DFT results

1. trigonal S₂TeZn₃ in P3m1, no. 156: r2SCAN-L mean electron effective mass 0.16 electron masses
2. rhombohedral Li₂Na₂P₂Sr in R3̄m, no. 166: vdW-DF-cx mean electron effective mass 0.39 electron masses
3. rhombohedral AlN₄ScY₂ in R3̄m, no. 166: OFR2 mean electron effective mass 0.27 electron masses
4. KBrF2 in P63/mmc: DFT-r2SCAN mean electron effective mass 1.08 electron masses
5. monoclinic BrS₃Sb₂ScSe in Cm, no. 8: DFT-PBEsol mean electron effective mass 0.57 electron masses
6. monoclinic Ga₂In₂SSe₂Te in Cm, no. 8: rVV10 (remark: doubtful: the gap is so narrow that the bands may be inverted) mean electron effective mass 0.12 electron masses
7. monoclinic Cd₂MgSeTe₃Zn in Cm, no. 8: DFT-PBEsol mean electron effective mass 0.09 electron masses
8. cubic AuCa₂P in Fm3̄m, no. 225: rSCAN mean electron effective mass 0.17 electron masses
9. orthorhombic AlCuSTe in I2₁2₁2₁, no. 24: DFT-PBEsol mean electron effective mass 0.18 electron masses
10. tetragonal AsNa₂Se₄Tl in I4̄2m, no. 121: DFT-HSE06 mean electron effective mass 2.39 electron masses
11. Mg5S3Se2 in Cm: optB88-vdW+U mean electron effective mass 0.23 electron masses
12. rhombohedral AlAs₄In₄P in R3m, no. 160: DFT-r2SCAN mean electron effective mass 0.05 electron masses